DFT results

According to LDA, Y2RuMnO6 [Fm-3m, no. 225] has a magnetic moment of 0.39 μB/atom.